Computed values

formula & symmetry & case & theory & remark & result & experiment \\
\hline
ZrGeSSe$_3$ & Cmc2$_1$ & nanosheet, 1L & DFT (r2SCAN) & doubtful: it includes the strain energy of another functional's geometry & E$_f$ -0.9 eV per atom & - \\
LaAl2C2 & P-3m1 & - & MACE-MPA-0 (machine-learned potential) & - & single-crystal elastic constant C44 92.78 GPa; polycrystalline Poisson's ratio ν (Hill average) 0.244; longitudinal wave velocity of the polycrystalline aggregate 6.979 km/s; aggregate shear-wave velocity V$_S$ 4.062 km/s; Θ$_D$ (elastic) 556.0 K & - \\
Ca$_4$Sn$_3$GeN$_8$ & R$\bar{3}$m & neutral Ca vacancy (V$_{\mathrm{Ca}}$) (site 1 of 2), periodic cell with 32 atoms & r²SCAN+D3(BJ) & - & total magnetic moment per cell 1.969 Bohr magnetons; maximum spin magnetic moment on a single atom 0.161 Bohr magnetons & - \\
Ga$_5$Al$_3$P$_2$As$_6$ & Pm & neutral P-on-Al antisite defect (P$_{\mathrm{Al}}$) (site 3 of 3), periodic cell with 32 atoms & DFT (r2SCAN) & - & average outward movement of the atoms coordinating the defect site 0.013 Å; greatest distance moved by any host atom 0.079 Å & - \\
YIrAsO & P4/nmm & Pt at the Ir position (Pt$_{\mathrm{Ir}}$), 1 of 8 replaced & r²SCAN+D3(BJ)-ATM+SOC & - & electronic DOS in a window of about ±0.4 eV centered on the Fermi energy 0.317 states/eV per atom & - \\
TiWP$_2$(11$\bar{2}$0) & P$\bar{3}$m1 & 11.2 Å thick film & r²SCAN+SOC & - & WF 4.4 eV & - \\
Ir2Cu3 & R-3m & - & MACE-MPA-0 (machine-learned potential) & - & compression modulus 205 GPa & - \\
Ga$_3$P$_2$As & C222 & neutral P vacancy (V$_{\mathrm{P}}$) (site 2 of 3), 24-atom simulation cell, with respect to the elemental phases & DFT-PBEsol & - & formation energy 3.2 eV & - \\
PuRuB$_4$ & Cmmm & - & DFT (r2SCAN) & not the ground state & average volume per atom 10 Å^3/atom & - \\
Ti$_2$Ru$_5$Al$_3$(1 1 0) & P2/m & 11.1 Å thick film & DFT (r2SCAN) & - & mean nearest-neighbour distance 2.519 Å; slab thickness d between the centres of the outermost atoms 10.18 Å; minimum nearest-neighbour distance 2.375 Å & - \\
Zr$_4$CN$_3$ & P$\bar{3}$m1 & - & PET-MAD-S 1.6 (machine-learned potential) & - & average volume per atom 12 Å^3/atom & - \\
InGaP2 & Cm & (010) surface, 10.0 Å film & PBEsol+D3(BJ) & - & ionization energy 5.2 eV & - \\
LaPu$_2$B$_6$C$_3$ & R$\bar{3}$m & - & DFT (LDA) & not the ground state; doubtful: it includes the strain energy of another functional's geometry & E$_f$ -0.4 eV per atom & - \\
Sr2CuO3 & Immm & Se substituting for O (next to 2 Cu), 1 in 15 & DFT (r2SCAN) & - & electronic DOS in a window of about ±0.4 eV centered on the Fermi energy 0.132 states/eV per atom & - \\
elpasolite K$_2$NaCrF$_6$(1 1 0) & - & 11.7 Å thick film & DFT (r2SCAN) & - & conduction band minimum below the vacuum level 2.3 eV & - \\
alpha-La$_2$W$_2$O$_9$ & - & Ba at the W position (Ba$_{\mathrm{W}}$) (5-fold site), 1 of 4 replaced & r²SCAN+D3(BJ) & - & substitution energy 8.3 eV & - \\
Ca$_2$MgNi$_2$(1 0 0) & Immm & 8.3 Å thick film & DFT (r2SCAN) & - & calculated band gap 0.0 eV & - \\
MgCd$_2$HgTe$_4$ & I$\bar{4}$ & - & MACE-MPA-0+D3(BJ) (machine-learned potential) & - & average volume per atom 35 Å^3/atom & - \\
Ca$_2$Mn$_2$P$_2$N(0 1 0) & C2/m & 3.7 Å thick film & DFT (r2SCAN) & - & electronic DOS in a window of about ±0.2 eV centered on the Fermi energy 0.375 states/eV per atom & - \\
Co$_2$PtNi$_2$ & - & (110)-oriented film, ca. 7 Å thick, in the ordered crystal's own setting, outermost Pt sites occupied by Mn & DFT-PBEsol & - & electronic DOS in a window of about ±0.2 eV centered on the Fermi energy 1.031 states/eV per atom; degree of spin polarisation around E$_F$ -58.68 %; maximum spin magnetic moment on a single atom 3.902 Bohr magnetons & - \\
Hf$_3$Si$_2$ & - & (101)-oriented film, thickness ~8 Å, Zr replacing the outermost Hf atoms & DFT (r2SCAN) & - & electronic DOS in a window of about ±0.2 eV centered on the Fermi energy 0.749 states/eV per atom & - \\
Cd$_2$HgZn$_2$Se$_5$(11$\bar{2}$0) & R3m & 4.2 Å thick film & r²SCAN+D4 & - & conduction band minimum below the vacuum level 3.8 eV & - \\
PbS(0 1 0) & P2$_1$/m & 8.0 Å thick film & WC & - & ionization energy 4.7 eV & PbS (Fm-3m): ionisation energy = 5 eV (photoemission threshold) \\
Mg$_3$Ag$_3$Zn$_2$(1 0 0) & Immm & 8.3 Å thick film & vdW-DF-C09 & - & WF 3.3 eV & - \\
PtNi3O6 & R3 & neutral Ni vacancy (site 3 of 3), 40-atom cell & DFT (r2SCAN) & - & average outward movement of the atoms coordinating the defect site 0.054 Å; greatest distance moved by any host atom 0.108 Å & - \\
Pb3Sn2Se5 & R-3m & (11-20) surface, 6.4 Å film & DFT (r2SCAN) & doubtful: the gap is so narrow that the bands may be crossed or inverted & calculated minimum vertical band gap 0.079 eV & - \\
InGa4As4Sb & Imm2 & - & DFT-PBEsol & without LO-TO splitting & top zone-centre optical mode 257 cm-1 & - \\
In$_4$AlP$_3$As$_2$ & Imm2 & neutral P vacancy (V$_{\mathrm{P}}$) (next to 2 Al and 2 In), periodic cell with 30 atoms & hybrid DFT (HSE06) & doubtful: the moment doesn't fit the electron count, so bands are partly filled on this k-mesh & calculated maximum gap around the Fermi energy 0.905 eV; calculated energy gap between occupied and unoccupied states 0.000 eV; total magnetic moment per cell 0.501 Bohr magnetons; maximum spin magnetic moment on a single atom 0.074 Bohr magnetons & - \\
MoSi2-type Au$_2$Al & - & As at the Al position (As$_{\mathrm{Al}}$), 1 of 9 replaced & hybrid DFT (HSE06) & - & electronic DOS in a window of about ±0.4 eV centered on the Fermi energy 0.220 states/eV per atom & - \\
CdHgSe$_2$ & I$\bar{4}$2d & neutral Cd self-interstitial (Cd$_{\mathrm{i}}$), 32-atom simulation cell, with respect to the elemental phases & MS1 & doubtful: it includes the strain energy of another functional's geometry & formation energy 1.1 eV & - \\
Hg3ZnSe2Te2 & Pm & neutral Hg vacancy (site 1 of 3), 32-atom cell, from the pure elements & hybrid DFT (HSE06) & - & formation energy 1.5 eV & - \\
Ti$_2$PdAl$_8$ & P4/mmm & neutral Al vacancy (V$_{\mathrm{Al}}$) (site 1 of 3), 44-atom simulation cell, with respect to the elemental phases & hybrid DFT (HSE06) & doubtful: it includes the strain energy of another functional's geometry & formation energy 1.3 eV & - \\